{"formula": "Ba₂ZrTiO₆", "sg": "P4/mmm, #123", "case": "-1.5% biaxial strain in the (001) plane", "xc": "rigid-ion Morse (force field)", "energy relative to the unstrained cell [meV/atom]": 6.887, "mean in-plane stress, positive in tension [GPa]": -5.518}
{"formula": "3R-CuInO₂", "case": "+0.75% biaxial strain in the (11-20) plane", "xc": "DFT (PBEsol)", "energy relative to the unstrained cell [meV/atom]": 1.276, "mean in-plane stress, positive in tension [GPa]": 1.993}
{"formula": "Ga₃AlO₆", "sg": "Cm, #8", "case": "-3.6% uniaxial strain along [010], other dimensions held", "xc": "GFN1-xTB (tight binding)", "energy relative to the unstrained cell [meV/atom]": 10.50, "uniaxial stress, positive in tension [GPa]": -8.709}
{"formula": "VSnSe₄", "sg": "P2/m, #10", "case": "-4.5% uniaxial strain along [010], other dimensions held", "xc": "rVV10", "remark": "doubtful", "energy relative to the unstrained cell [meV/atom]": 13.89}
{"formula": "FeCoB₂", "sg": "Pmn2₁, #31", "case": "+3% uniaxial strain along [010], other dimensions held", "xc": "DFT (PBEsol)", "remark": "doubtful", "energy relative to the unstrained cell [meV/atom]": 7.886}
{"formula": "gamma-GaSe", "sg": "R3m", "case": "+2% biaxial strain in the (0001) plane", "xc": "PBE+D3(BJ)", "energy relative to the unstrained cell [meV/atom]": 6.021, "mean in-plane stress, positive in tension [GPa]": 2.028}
{"formula": "beta-quartz SiO₂", "case": "-3% biaxial strain in the (0001) plane", "xc": "DFT (PBEsol)", "energy relative to the unstrained cell [meV/atom]": 11.40, "mean in-plane stress, positive in tension [GPa]": -4.169}
{"formula": "karrooite (MgTi2O5)", "sg": "Cmcm", "case": "+1.5% biaxial strain in the (001) plane, other dimensions held", "xc": "DFT (PBE)", "energy relative to the unstrained cell [meV/atom]": 6.215, "mean in-plane stress, positive in tension [GPa]": 5.907}